Computed values

CB electrons in monoclinic KPrPdO$_3$ (C2/m) was studied in HSE, where its thermoelectric power at 600 K and a carrier density of 1e+18 cm⁻³ equals -676 μV/K, its thermoelectric power at 600 K and a carrier density of 1e+19 cm⁻³ equals -478 μV/K, its thermoelectric power at 600 K and a carrier density of 1e+20 cm⁻³ equals -280 μV/K and its thermoelectric power at 600 K and a carrier density of 1e+21 cm⁻³ equals -90 μV/K.

Electrons in Ba3SrGe2 (Ibam) was studied in HSE06 + SOC, where its thermoelectric power at 600 K and a carrier density of 1e+18 cm⁻³ equals -171 μV/K, its thermoelectric power at 600 K and a carrier density of 1e+19 cm⁻³ equals -209 μV/K, its thermoelectric power at 600 K and a carrier density of 1e+20 cm⁻³ equals -99 μV/K and its thermoelectric power at 600 K and a carrier density of 1e+21 cm⁻³ equals -74 μV/K.

Holes in CaAl2Se4 (Cccm) was studied in r2SCAN + SOC, where its thermoelectric power at 600 K and a carrier density of 1e+18 cm⁻³ equals 684 μV/K, its thermoelectric power at 600 K and a carrier density of 1e+19 cm⁻³ equals 486 μV/K, its thermoelectric power at 600 K and a carrier density of 1e+20 cm⁻³ equals 291 μV/K and its thermoelectric power at 600 K and a carrier density of 1e+21 cm⁻³ equals 117 μV/K.

Within r2SCAN + SOC, p-type conduction in YAP (yttrium monoaluminate) is found to have a thermoelectric power at 600 K and a carrier density of 1e+18 cm⁻³ of 800 μV/K, a thermoelectric power at 600 K and a carrier density of 1e+19 cm⁻³ of 602 μV/K, a thermoelectric power at 600 K and a carrier density of 1e+20 cm⁻³ of 405 μV/K and a thermoelectric power at 600 K and a carrier density of 1e+21 cm⁻³ of 219 μV/K.

Within HSE06 + SOC, holes in YScO3 (Pnma) is found to have a thermoelectric power at 600 K and a carrier density of 1e+18 cm⁻³ of 689 μV/K, a thermoelectric power at 600 K and a carrier density of 1e+19 cm⁻³ of 492 μV/K, a thermoelectric power at 600 K and a carrier density of 1e+20 cm⁻³ of 299 μV/K and a thermoelectric power at 600 K and a carrier density of 1e+21 cm⁻³ of 142 μV/K.

Within HSE06 + SOC, holes in ZnTiN2 (I-42d) is found to have a thermoelectric power at 600 K and a carrier density of 1e+18 cm⁻³ of 724 μV/K, a thermoelectric power at 600 K and a carrier density of 1e+19 cm⁻³ of 525 μV/K, a thermoelectric power at 600 K and a carrier density of 1e+20 cm⁻³ of 330 μV/K and a thermoelectric power at 600 K and a carrier density of 1e+21 cm⁻³ of 158 μV/K.

CB electrons in monoclinic ordered ZnSiAs$_{1.5}$P$_{0.5}$ (C2) was studied in r2SCAN + SOC, where its thermoelectric power at 600 K and a carrier density of 1e+18 cm⁻³ equals -585 μV/K, its thermoelectric power at 600 K and a carrier density of 1e+19 cm⁻³ equals -388 μV/K, its thermoelectric power at 600 K and a carrier density of 1e+20 cm⁻³ equals -202 μV/K and its thermoelectric power at 600 K and a carrier density of 1e+21 cm⁻³ equals -80 μV/K.

Within r2SCAN + SOC, CB electrons in hexagonal ordered InSe$_{0.75}$S$_{0.25}$ (P6$_3$mc) is found to have a thermoelectric power at 600 K and a carrier density of 1e+18 cm⁻³ of -342 μV/K, a thermoelectric power at 600 K and a carrier density of 1e+19 cm⁻³ of -158 μV/K and a thermoelectric power at 600 K and a carrier density of 1e+20 cm⁻³ of -49 μV/K.

Within r2SCAN + SOC, holes in Al6Ge5 (R-3c) (remark: The undoped crystal's own electrons and holes change the coefficient by 10 μV/K or more up to 10¹⁸ per cm³ at 600 K and up to 10¹⁹ at 900 K, and the second set's often at heavier doping and lower temperature too. Those values, of which some even have their sign reversed, hang on the gap, and on giving electrons and holes the same relaxation time. r2SCAN usually makes a gap too narrow. HSE06 gives these bands a gap of 0.78 eV) is found to have a thermoelectric power at 600 K and a carrier density of 1e+18 cm⁻³ of 482 μV/K, a thermoelectric power at 600 K and a carrier density of 1e+19 cm⁻³ of 360 μV/K, a thermoelectric power at 600 K and a carrier density of 1e+20 cm⁻³ of 196 μV/K and a thermoelectric power at 600 K and a carrier density of 1e+21 cm⁻³ of 111 μV/K.

Holes in BaTi(PO4)2 (C2/m) was studied in r2SCAN + SOC, where its thermoelectric power at 600 K and a carrier density of 1e+18 cm⁻³ equals 764 μV/K, its thermoelectric power at 600 K and a carrier density of 1e+19 cm⁻³ equals 565 μV/K, its thermoelectric power at 600 K and a carrier density of 1e+20 cm⁻³ equals 367 μV/K and its thermoelectric power at 600 K and a carrier density of 1e+21 cm⁻³ equals 174 μV/K.

Within r2SCAN + SOC, p-type conduction in monoclinic Rb$_2$SiS$_3$ (C2/m) is found to have a thermoelectric power at 600 K and a carrier density of 1e+18 cm⁻³ of 767 μV/K, a thermoelectric power at 600 K and a carrier density of 1e+19 cm⁻³ of 569 μV/K, a thermoelectric power at 600 K and a carrier density of 1e+20 cm⁻³ of 371 μV/K and a thermoelectric power at 600 K and a carrier density of 1e+21 cm⁻³ of 177 μV/K.

Within r2SCAN + SOC, p-type conduction in tetragonal Ca$_2$Mg$_2$As$_2$O (I4/mmm) is found to have a thermoelectric power at 600 K and a carrier density of 1e+18 cm⁻³ of 642 μV/K, a thermoelectric power at 600 K and a carrier density of 1e+19 cm⁻³ of 445 μV/K, a thermoelectric power at 600 K and a carrier density of 1e+20 cm⁻³ of 260 μV/K and a thermoelectric power at 600 K and a carrier density of 1e+21 cm⁻³ of 126 μV/K.

P-type conduction in cubic dicesium tin hexaiodide (Fm$\bar{3}$m) was studied in HSE06 + SOC, where its thermoelectric power at 600 K and a carrier density of 1e+18 cm⁻³ equals 610 μV/K, its thermoelectric power at 600 K and a carrier density of 1e+19 cm⁻³ equals 446 μV/K, its thermoelectric power at 600 K and a carrier density of 1e+20 cm⁻³ equals 257 μV/K and its thermoelectric power at 600 K and a carrier density of 1e+21 cm⁻³ equals 112 μV/K.

CB electrons in monoclinic AgGaOS (P2$_1$/c) was studied in HSE06 + SOC, where its thermoelectric power at 600 K and a carrier density of 1e+18 cm⁻³ equals -433 μV/K, its thermoelectric power at 600 K and a carrier density of 1e+19 cm⁻³ equals -242 μV/K and its thermoelectric power at 600 K and a carrier density of 1e+20 cm⁻³ equals -87 μV/K.

CB electrons in hexagonal Ba$_3$(BO$_3$)P (P6$_3$/mmc) was studied in r2SCAN + SOC, where its thermoelectric power at 600 K and a carrier density of 1e+18 cm⁻³ equals -659 μV/K, its thermoelectric power at 600 K and a carrier density of 1e+19 cm⁻³ equals -462 μV/K, its thermoelectric power at 600 K and a carrier density of 1e+20 cm⁻³ equals -269 μV/K and its thermoelectric power at 600 K and a carrier density of 1e+21 cm⁻³ equals -109 μV/K.

CB electrons in monoclinic SrY$_2$F$_8$ (C2/m) was studied in HSE06 + SOC, where its thermoelectric power at 600 K and a carrier density of 1e+18 cm⁻³ equals -569 μV/K, its thermoelectric power at 600 K and a carrier density of 1e+19 cm⁻³ equals -372 μV/K, its thermoelectric power at 600 K and a carrier density of 1e+20 cm⁻³ equals -186 μV/K and its thermoelectric power at 600 K and a carrier density of 1e+21 cm⁻³ equals -59 μV/K.